Computed values

Fe2MnGa [P4/mmm], (111) surface, ending in Fe2MnGa over Fe2MnGa / DFT-r2SCAN / electron work function 4.5 eV
magnesium tantalum nitride (Mg2TaN3) [Cmc21, No. 36], (110) face, MgN-terminated, with MgTaN beneath / DFT-r2SCAN / surface formation energy 2.3 J/m²
beta-SiC, K(Si) / DFT-HSE06 / ZPL energy for hole capture by the 0 charge state 1.40 eV / reorganization energy for hole capture by the q = 0 defect 0.16 eV / PL band maximum ħω_max for radiative capture of a VBM hole in charge state 0 1.25 eV / luminescence band width at 300 K for capture of a hole by the defect with charge 0 0.21 eV
hafnium oxide (HfO2) [P21/c, No. 14], magnesium interstitial migration, monoclinic, q = +2 / DFT-HSE06 / migration energy for two-dimensional diffusion in the (-1 0 2) plane 2.71 eV
LuScSi2O7 [C2/m], random alloy / DFT-r2SCAN / mixing enthalpy 4.4 meV per atom / regular-solution interaction parameter 0.097 eV per shared site / mass per unit volume 4.88 g/cm^3 / relative volume of mixing ΔV_mix/V_Vegard -0.1 %
Se2S [C2], P on S's site, in the growth that favours it most / r2SCAN+rVV10 with HSE06 band edges / formation energy E_f of the defect with charge +1 for a Fermi level at the top of the valence band 2.12 eV / formation energy E_f of the defect with charge 0 for a Fermi level at the top of the valence band 1.45 eV / formation energy E_f of the defect with charge -1 for a Fermi level at the top of the valence band 2.27 eV
calcium zirconium vanadium oxide (CaZrV2O8) [I-4m2, No. 119], La(Ca), at the defect's most favorable μ limit / r2SCAN with HSE06 band edges (remark: further charges may be stable) / formation energy E_f of the defect with charge +1 for a Fermi level at the top of the valence band -2.32 eV / formation energy E_f of the defect with charge 0 for a Fermi level at the top of the valence band 1.20 eV
Y-Mg-Ag-Au compound Y3Mg3AgAu2 [P-62m, No. 189], (10-10) face, terminated by half a layer of YMgAg, with Mg beneath / DFT-r2SCAN / surface formation energy 1.2 J/m²